Relaxed structures from a DFT study of the P vacancy at the P core of the 30° Shockley partial in InP (F-43m)

They can include metastable forms and reference structures, such as a clean host or a free molecule. Learned potentials proposed many of the starting structures, and made any amorphous part.

The defect in the dipole's cell (In288P287, charge -3), relaxed in r2SCAN:
575
Lattice="22.3452 -20.4671 0.9988 21.172 20.4671 -0.9253 0 0 16.707" pbc="T T T"
P 13.008 9.76 -0.419
In 27.56 7.251 -0.254
In 15.431 10.611 -0.285
In 29.923 10.723 -0.333
P 15.467 13.178 -0.252
P 17.887 6.368 -0.242
P 25.156 6.384 -0.198
In 20.303 7.215 -0.201
P 20.29 9.774 -0.21
P 27.534 9.807 -0.249
In 22.705 10.632 -0.2
P 22.717 13.187 -0.152
In 17.893 14.032 -0.17
In 25.131 14.055 -0.183
P 17.967 16.592 -0.071
P 25.18 16.601 -0.083
P 13.256 -0.422 0.046
In 15.646 0.411 0.011
In 20.397 17.46 -0.045
In 28 -2.987 0.224
In 13.452 -2.942 0.303
P 32.978 -3.752 0.363
In 32.952 -6.337 0.475
In 11.085 -6.217 0.471
P 11.017 -3.646 0.493
P 8.732 -7.205 0.632
In 6.426 -2.991 0.752
In 35.418 -2.934 0.849
P 6.516 -0.445 1.013
In 4.172 0.428 1.05
P 42.952 -0.447 1.11
In 40.565 0.419 1.173
P 35.617 -0.399 1.284
P 4.431 2.983 1.256
In 6.915 3.74 1.278
P 6.938 6.328 1.404
In 35.924 3.899 1.52
P 35.966 6.45 1.556
In 9.37 7.16 1.583
In 11.796 10.647 1.649
P 11.853 2.89 1.698
P 33.52 3.132 1.688
P 14.236 6.35 1.748
In 31.149 7.317 1.703
P 31.129 9.86 1.732
In 14.261 3.774 1.824
P 28.768 6.397 1.826
In 16.654 7.203 1.836
P 16.653 9.768 1.815
In 26.321 10.646 1.848
P 19.18 2.967 1.928
P 26.434 2.97 1.949
In 28.83 3.836 1.884
P 21.527 6.372 1.893
In 23.938 7.226 1.889
P 23.912 9.781 1.886
In 19.072 10.621 1.876
P 19.095 13.182 1.922
P 26.322 13.195 1.898
In 21.513 14.042 1.942
P 31.268 -0.458 1.972
In 21.588 3.814 1.952
P 21.572 16.598 2.042
In 23.994 17.471 2.016
P 16.938 -0.437 2.093
P 24.185 -0.448 2.09
In 19.327 0.412 2.08
In 26.581 0.414 2.059
P 21.931 -3.843 2.241
In 12.033 0.342 2.163
P 19.529 -17.487 2.303
In 21.943 -16.63 2.256
P 22.01 -14.069 2.337
In 24.432 -13.225 2.339
P 19.583 -7.241 2.342
In 21.994 -6.398 2.327
P 29.237 -3.851 2.345
In 17.073 -2.984 2.265
In 24.343 -3.001 2.254
In 33.508 0.665 2.33
In 17.2 -13.187 2.397
P 24.45 -10.662 2.367
P 17.2 -10.635 2.418
In 19.609 -9.794 2.37
In 26.877 -9.831 2.408
P 26.862 -7.266 2.374
In 14.733 -6.382 2.424
In 29.283 -6.411 2.448
P 14.684 -3.841 2.364
In 31.655 -2.958 2.386
P 31.731 -10.717 2.543
In 12.354 -9.729 2.531
P 12.31 -7.174 2.531
P 34.165 -7.237 2.591
In 9.958 -2.911 2.728
In 7.554 -6.389 2.753
In 36.598 -6.412 2.823
P 7.575 -3.859 2.841
P 36.658 -3.848 2.92
In 39.107 -3.014 3.023
P 2.951 -0.437 3.122
In 7.812 0.388 3.065
P 39.363 -0.462 3.245
In 0.576 0.426 3.171
In 36.976 0.375 3.354
P 8.078 2.948 3.426
P 10.083 -0.518 3.514
P 37.093 2.962 3.573
In 10.549 3.689 3.719
P 10.576 6.291 3.708
In 34.767 7.304 3.653
In 32.381 3.998 3.804
P 32.343 6.525 3.794
In 12.99 7.185 3.814
P 13.006 9.768 3.76
In 29.926 10.664 3.844
P 15.539 2.945 3.94
P 17.891 6.368 3.936
In 27.557 7.239 3.918
P 27.525 9.789 3.926
In 15.429 10.62 3.893
P 15.456 13.188 3.925
P 22.818 2.963 4.047
P 30.039 2.969 3.959
In 17.946 3.807 4.005
In 25.217 3.818 4.029
P 25.153 6.375 3.975
In 20.306 7.215 3.977
P 20.288 9.774 3.967
In 22.702 10.63 3.977
P 22.713 13.186 4.024
In 17.882 14.034 4.011
In 25.125 14.051 3.995
In 30.128 0.388 4.099
P 17.942 16.594 4.12
P 25.167 16.604 4.093
In 20.368 17.461 4.137
P 27.742 -0.459 4.183
P 20.581 -0.442 4.165
In 15.759 0.391 4.201
In 22.972 0.409 4.164
P 23.13 -17.48 4.344
In 25.565 -16.628 4.341
P 18.316 -3.845 4.345
In 20.713 -2.994 4.321
P 13.39 -0.46 4.271
In 18.316 -16.63 4.399
P 25.634 -14.066 4.433
In 20.8 -13.216 4.429
P 23.212 -7.253 4.423
In 18.368 -6.395 4.43
P 25.57 -3.859 4.361
In 27.987 -3.003 4.407
P 18.388 -14.067 4.473
In 28.075 -13.251 4.483
P 20.814 -10.655 4.456
P 28.098 -10.676 4.507
In 15.993 -9.792 4.517
In 23.231 -9.812 4.451
P 15.966 -7.247 4.493
In 25.632 -6.416 4.45
P 32.991 -3.739 4.537
In 13.5 -2.996 4.475
P 13.581 -10.618 4.592
In 30.526 -9.823 4.612
P 30.536 -7.241 4.556
In 32.955 -6.328 4.649
In 11.161 -6.424 4.705
P 8.749 -7.266 4.818
P 11.133 -3.898 4.771
In 6.407 -2.987 4.941
In 35.457 -2.974 5.02
P 6.536 -0.432 5.137
In 33.593 0.659 5.129
In 4.167 0.431 5.217
P 42.868 -0.445 5.31
In 40.485 0.424 5.382
P 4.41 2.989 5.44
P 35.834 -0.473 5.487
In 6.862 3.816 5.495
P 6.923 6.381 5.6
In 35.948 3.91 5.676
P 35.968 6.461 5.735
In 9.366 7.182 5.768
In 11.795 10.656 5.827
P 11.823 2.854 5.869
P 33.562 3.11 5.863
P 14.225 6.327 5.922
In 31.14 7.3 5.907
P 31.132 9.835 5.923
In 14.254 3.744 5.995
In 28.817 3.83 6.027
P 28.758 6.387 6.002
In 16.646 7.193 6.011
P 16.647 9.76 5.989
In 26.316 10.626 6.025
P 19.202 2.968 6.104
P 26.422 2.964 6.122
In 21.606 3.816 6.13
P 21.532 6.372 6.07
In 23.942 7.22 6.064
P 23.907 9.774 6.062
In 19.067 10.614 6.053
P 19.091 13.174 6.095
P 26.306 13.174 6.072
In 21.508 14.037 6.117
P 31.471 -0.386 6.177
P 21.559 16.594 6.212
In 23.973 17.469 6.189
P 17.035 -0.451 6.265
P 24.164 -0.456 6.274
In 12.005 0.303 6.305
In 19.404 0.417 6.254
In 26.548 0.41 6.257
In 21.922 -16.622 6.435
P 21.931 -3.849 6.424
In 17.122 -3.001 6.44
In 24.341 -3.007 6.435
P 19.506 -17.482 6.482
P 22.001 -14.061 6.517
In 24.424 -13.213 6.521
P 24.448 -10.652 6.545
In 19.61 -9.797 6.55
P 19.582 -7.244 6.524
In 21.993 -6.403 6.507
P 14.745 -3.882 6.526
P 29.262 -3.827 6.52
In 17.205 -13.189 6.574
P 17.2 -10.638 6.603
In 26.877 -9.82 6.588
P 26.87 -7.253 6.552
In 14.773 -6.423 6.603
In 29.294 -6.394 6.625
In 31.683 -2.913 6.563
P 31.729 -10.701 6.725
In 12.39 -9.849 6.722
P 12.391 -7.322 6.738
P 34.161 -7.23 6.769
In 7.541 -6.442 6.919
In 9.947 -3.119 6.909
In 36.595 -6.412 7.013
P 7.533 -3.906 7.013
P 36.644 -3.851 7.128
In 39.084 -2.997 7.214
P 2.931 -0.437 7.273
In 0.561 0.432 7.324
In 7.648 0.414 7.267
P 39.297 -0.442 7.474
In 36.91 0.46 7.61
P 8.082 2.942 7.594
P 9.911 -0.649 7.712
P 37.089 3.019 7.766
In 10.57 3.692 7.912
P 10.576 6.29 7.882
In 34.764 7.279 7.855
P 13.005 9.77 7.934
In 32.363 3.908 7.957
P 32.352 6.459 7.971
In 12.993 7.187 7.988
In 29.917 10.655 8.023
P 15.556 2.952 8.107
P 29.999 2.998 8.129
P 17.895 6.372 8.11
In 27.555 7.225 8.101
P 20.287 9.775 8.144
P 27.521 9.777 8.105
In 15.431 10.615 8.07
P 15.464 13.181 8.102
In 30.179 0.449 8.209
P 22.825 2.964 8.231
In 17.962 3.813 8.174
In 25.225 3.819 8.211
P 25.15 6.374 8.156
In 20.31 7.217 8.153
In 22.701 10.626 8.155
P 22.704 13.181 8.2
In 17.889 14.033 8.186
In 25.116 14.038 8.171
P 13.482 -0.498 8.307
P 27.786 -0.442 8.336
In 15.824 0.404 8.324
P 17.957 16.592 8.285
P 25.139 16.588 8.261
In 20.383 17.461 8.319
P 20.595 -0.443 8.363
In 22.979 0.41 8.359
P 23.118 -17.477 8.519
In 25.547 -16.62 8.525
P 25.579 -3.851 8.542
P 18.322 -3.849 8.543
In 20.718 -2.996 8.508
In 18.326 -16.616 8.59
P 25.627 -14.06 8.613
In 20.801 -13.209 8.615
P 20.816 -10.649 8.64
In 23.234 -9.807 8.635
P 23.215 -7.248 8.604
In 18.372 -6.4 8.62
In 25.637 -6.412 8.631
In 13.554 -3.033 8.616
In 27.997 -2.989 8.578
P 18.388 -14.055 8.659
In 28.062 -13.232 8.684
P 28.093 -10.664 8.693
In 15.99 -9.803 8.706
P 15.972 -7.257 8.696
P 30.532 -7.24 8.736
P 32.977 -3.748 8.718
P 13.581 -10.641 8.827
In 30.523 -9.819 8.796
In 32.951 -6.332 8.83
In 11.19 -6.554 8.854
P 11.234 -4.049 8.861
P 8.747 -7.28 8.989
In 6.371 -3.014 9.119
In 35.418 -2.931 9.205
P 6.392 -0.456 9.286
In 4.063 0.449 9.398
P 42.926 -0.447 9.497
In 40.545 0.422 9.544
P 35.619 -0.396 9.642
P 4.407 2.992 9.614
In 6.876 3.797 9.685
P 6.926 6.364 9.781
In 35.924 3.898 9.886
P 35.965 6.449 9.936
P 9.984 -0.644 9.965
P 11.898 2.9 10.036
P 33.52 3.132 10.048
In 9.371 7.168 9.954
In 11.796 10.651 10.006
P 14.246 6.366 10.096
In 31.148 7.305 10.065
P 31.131 9.846 10.101
In 14.303 3.798 10.166
In 28.829 3.832 10.242
P 21.532 6.376 10.249
P 28.766 6.391 10.186
In 16.665 7.213 10.188
In 23.942 7.226 10.245
P 16.656 9.776 10.168
P 23.912 9.781 10.24
In 19.076 10.625 10.232
In 26.322 10.64 10.201
P 26.319 13.189 10.243
P 31.268 -0.457 10.33
P 19.194 2.972 10.286
P 26.433 2.968 10.306
In 21.599 3.819 10.307
P 19.096 13.185 10.276
In 21.514 14.042 10.3
P 17.009 -0.443 10.441
In 12.295 0.368 10.363
In 19.382 0.419 10.434
In 26.581 0.413 10.421
P 21.574 16.598 10.396
In 23.995 17.467 10.38
P 24.185 -0.447 10.461
In 21.932 -16.624 10.624
P 21.934 -3.842 10.612
In 17.104 -2.991 10.625
In 24.345 -3 10.615
P 19.519 -17.484 10.662
P 22.004 -14.064 10.698
In 24.426 -13.221 10.71
P 24.447 -10.659 10.728
In 19.609 -9.794 10.734
P 26.861 -7.265 10.735
P 19.585 -7.24 10.714
In 21.996 -6.397 10.689
P 14.724 -3.865 10.723
P 29.235 -3.849 10.701
In 31.653 -2.957 10.742
In 33.509 0.665 10.69
In 17.199 -13.187 10.763
P 17.199 -10.635 10.794
In 26.875 -9.83 10.781
In 14.75 -6.406 10.785
In 29.282 -6.41 10.806
P 31.73 -10.711 10.902
In 12.373 -9.786 10.938
P 34.164 -7.233 10.946
In 10.01 -3.09 10.867
P 12.351 -7.246 10.994
In 7.553 -6.412 11.09
In 36.598 -6.41 11.179
P 7.583 -3.875 11.153
In 7.839 0.375 11.224
P 36.657 -3.848 11.276
In 39.107 -3.016 11.384
P 2.969 -0.445 11.506
In 0.59 0.425 11.542
P 39.361 -0.466 11.617
In 36.975 0.372 11.719
P 8.155 2.895 11.741
P 37.094 2.958 11.935
In 34.767 7.315 12.038
In 10.626 3.666 12.107
P 10.59 6.271 12.058
P 13.008 9.767 12.113
In 32.382 4.002 12.164
P 32.345 6.531 12.159
In 12.998 7.183 12.173
In 15.43 10.62 12.249
In 29.932 10.708 12.199
P 15.544 2.968 12.29
P 30.04 2.973 12.318
P 17.896 6.377 12.29
P 25.159 6.383 12.331
In 20.312 7.222 12.333
In 27.561 7.255 12.275
P 20.295 9.78 12.322
P 27.535 9.808 12.282
In 22.71 10.637 12.334
P 15.459 13.189 12.28
In 25.14 14.062 12.35
P 22.818 2.968 12.407
In 17.952 3.819 12.359
In 25.218 3.825 12.386
P 22.726 13.193 12.376
In 17.886 14.034 12.369
P 25.213 16.612 12.432
P 27.742 -0.456 12.545
P 13.401 -0.436 12.508
In 15.761 0.418 12.493
In 22.961 0.413 12.534
In 30.128 0.391 12.457
P 17.953 16.593 12.476
In 20.383 17.457 12.499
P 20.565 -0.434 12.552
P 23.137 -17.481 12.702
In 25.574 -16.636 12.721
P 25.571 -3.855 12.723
P 18.305 -3.831 12.729
In 20.706 -2.986 12.688
In 18.315 -16.631 12.762
P 18.389 -14.068 12.835
P 25.637 -14.073 12.798
In 20.799 -13.215 12.793
P 20.816 -10.654 12.818
In 23.231 -9.809 12.813
P 23.213 -7.251 12.784
In 18.363 -6.383 12.8
In 25.633 -6.413 12.81
In 13.442 -2.975 12.758
In 27.988 -3.001 12.765
In 28.082 -13.27 12.886
P 28.101 -10.691 12.876
In 15.991 -9.771 12.89
P 15.959 -7.224 12.883
P 30.535 -7.244 12.912
P 32.99 -3.742 12.892
P 13.583 -10.606 13.014
In 30.525 -9.826 12.974
In 32.954 -6.33 13.006
In 11.105 -6.228 13.04
P 11.019 -3.658 13.122
P 8.746 -7.219 13.175
In 6.472 -2.987 13.307
In 35.455 -2.978 13.376
P 6.757 -0.443 13.418
In 4.344 0.402 13.535
In 33.591 0.659 13.488
P 42.894 -0.45 13.681
In 40.506 0.42 13.745
P 35.829 -0.477 13.846
P 4.47 2.963 13.786
In 6.96 3.672 13.896
In 35.949 3.908 14.037
P 6.957 6.28 13.961
P 35.975 6.457 14.101
In 9.375 7.157 14.124
P 11.815 2.708 14.223
P 33.563 3.11 14.22
In 11.795 10.646 14.182
In 14.201 3.701 14.345
P 14.219 6.302 14.272
In 31.144 7.337 14.262
P 16.648 9.756 14.342
P 31.13 9.878 14.28
In 28.819 3.847 14.382
P 21.535 6.376 14.426
P 28.766 6.407 14.357
In 16.635 7.183 14.365
In 23.945 7.233 14.419
P 23.923 9.79 14.417
In 19.068 10.615 14.407
In 26.332 10.666 14.379
P 19.102 13.177 14.449
P 26.34 13.218 14.425
P 31.471 -0.387 14.533
In 11.823 0.011 14.523
P 19.187 2.972 14.464
P 26.425 2.974 14.478
In 21.595 3.817 14.487
In 21.521 14.042 14.472
In 24.025 17.468 14.54
P 16.919 -0.42 14.642
P 24.158 -0.449 14.637
In 19.318 0.416 14.62
In 26.544 0.418 14.614
P 21.596 16.599 14.564
P 19.515 -17.486 14.837
In 21.932 -16.63 14.796
P 21.927 -3.842 14.786
In 17.05 -2.972 14.795
In 24.338 -3.001 14.793
P 22.006 -14.068 14.873
In 17.207 -13.181 14.933
In 24.427 -13.219 14.882
P 24.452 -10.656 14.901
In 19.611 -9.79 14.908
In 26.88 -9.821 14.947
P 26.872 -7.255 14.907
P 19.582 -7.237 14.886
In 21.992 -6.397 14.864
P 14.65 -3.797 14.888
P 29.264 -3.828 14.874
In 31.684 -2.914 14.918
P 17.203 -10.63 14.964
In 29.296 -6.395 14.98
In 14.726 -6.341 14.96
P 31.732 -10.721 15.076
In 12.353 -9.705 15.089
P 34.162 -7.238 15.122
P 12.31 -7.149 15.105
In 7.56 -6.302 15.267
In 9.937 -2.212 15.264
In 36.595 -6.416 15.367
P 7.7 -3.77 15.367
P 36.647 -3.855 15.481
In 39.088 -3.002 15.567
P 3.052 -0.44 15.6
In 8.079 0.027 15.718
In 0.656 0.417 15.664
P 39.301 -0.448 15.824
In 36.915 0.454 15.963
P 8.171 2.729 15.973
P 37.096 3.011 16.118
In 10.58 3.657 16.235
P 10.587 6.264 16.229
In 34.757 7.314 16.195
In 32.364 3.921 16.308
P 32.353 6.473 16.318
In 12.995 7.173 16.337
P 15.52 2.961 16.466
P 30.002 3.005 16.48
In 17.932 3.807 16.53
In 30.181 0.455 16.56
P 22.82 2.968 16.585
In 25.223 3.827 16.564
P 20.552 -0.438 16.715
P 27.79 -0.439 16.686
In 22.947 0.412 16.71
P 23.149 -17.486 16.866
In 18.331 -16.62 16.941
In 25.585 -16.645 16.868
P 18.287 -3.831 16.883
P 25.582 -3.849 16.892
In 20.691 -2.99 16.857
P 18.394 -14.06 17.009
P 25.643 -14.078 16.958
In 28.086 -13.264 17.018
In 20.805 -13.211 16.966
P 20.821 -10.652 16.99
P 28.1 -10.688 17.038
In 23.237 -9.807 16.985
P 15.948 -7.223 17.033
P 23.219 -7.248 16.955
In 18.354 -6.383 16.967
In 25.638 -6.408 16.981
P 13.569 -10.597 17.148
In 15.982 -9.772 17.051
In 30.525 -9.829 17.144
P 30.534 -7.248 17.088
